Simulation summary

1. Ru(EtCp)2 adsorbed on a free monolayer of WSe2, coverage 0.66 per nm², intact: r²SCAN+rVV10 minimum non-bonding separation of adsorbate H from surface Se 2.81 angstrom